Formula, Space group, System, Functional, Remark, Result
alpha-GaN, -, "fluorine atom occupying a nitrogen lattice site neighboring a boron atom occupying a gallium lattice site, charge +1, spin 1/2, about C1 symmetry, nucleus: N with 4 Ga at 1.93 to 1.96 Å, 1.96 Å from the atom with the most spin", DD-PBE0 on HSE06 geometries, this charge is never the stable one, isotropic part of the nitrogen-14 hyperfine tensor 39.3 MHz; ¹⁴N anisotropic hyperfine constant b (A∥ = a + 2b) 3.13 MHz; ¹⁴N nuclear quadrupole coupling constant 0.42 MHz; Voronoi atomic spin population ρ 0.074 electrons
corundum (Al2O3), -, "osmium atom occupying an aluminum lattice site, charge -2, spin 1/2, about C1 symmetry, nucleus: O with 3 Al at 1.75 to 1.86 Å and 1 Os at 2.28 Å, 2.28 Å from the atom with the most spin", r²SCAN on HSE06 geometries, this charge is never the stable one; in a test radical the isotropic part was over 25% off the all-electron value, ¹⁷O hyperfine coupling (Axx + Ayy + Azz)/3 -118 MHz; electron–nuclear dipolar coupling constant T for ¹⁷O (A∥ = A_iso + 2T) -12.7 MHz
N2O* → N2* + O* on Ru(0001) at a DMPD precoverage of 1.3 nm⁻², -, "1.59 nm² cell, dmpd: 2,4-dimethylpentadienyl", harmonic transition-state theory on RPBE//rev-vdW-DF2, -, "log10 kf(200 °C) in s⁻¹ 12.0; log10 kf(300 °C) in s⁻¹ 12.2; log10 kf(400 °C) in s⁻¹ 12.4; log10(k_rev/s⁻¹) at 300 °C, per site at unit coverages -12.9; log10 γ (reaction probability per gas-phase collision with the surface, no blocking by the layer, 300 °C) -0.9"
ZnInGaO4, "R3m, #160", "lead atom occupying a zinc lattice site, ordered model, q = +2, n_def = 1×10²⁰ cm⁻³, T = 300 K, BTE-RTA without phonon-carrier scattering", r²SCAN + T-matrix and Boltzmann transport, "this method missed its lab check on dopants that give free carriers; the defect's scattering is probably a little low; the real, disordered material conducts heat much less well", phonon frequency at 50% thermal conductivity accumulation 1.3 THz; MFP at the 50% point of the phonon thermal conductivity accumulation function 200 nm